{"compound": "ferroelectric orthorhombic HfO₂", "system": "S dopant on an O site, Wyckoff 4a site, coordinated by 3 Hf and 1 O, mean neighbour distance 2.21 Å", "method": "r2SCAN with HSE06 band edges", "remark": "a further charge may be stable", "highest stable charge state [e]": 4, "minimum stable charge state [e]": 0.00}